r2SCAN+rVV10 gives a free-standing (110) film of 8 cation layers cut from polar orthorhombic (Pca21) ZrO2 (polar axis c, at -3% biaxial strain, bare) (remark: not checked against measurements; it may have no barrier to the lower form; only metastable) a surface stress σ$_{s}$ parallel to the 4.93 Å side of the cell (+ tensile, − compressive) of -3.96 N/m, a surface stress ⊥ 4.93 Å cell edge (+ tensile, − compressive) of 7.24 N/m and a surface shear stress magnitude along the 4.93 Å cell vector of 0.51 N/m.